Computed values

amorphous phase of InGaZnO4 (270 K/ps quench), Zn atom (bonded to 4 O; 3.11 Å from the defect) at interstitial H (charge -1; as H on metal; nearest metals Ga at 1.6 Å, Zn at 3.0 Å, In at 3.0 Å, Zn at 3.1 Å and Ga at 3.2 Å); HSE06 on r2SCAN geometries (remark: such values missed their lab check; a learned potential made the glass; usually not the lowest form at this charge; includes a lasting rearrangement of the glass); quadrupole coupling C_Q of ⁶⁷Zn 33.4 MHz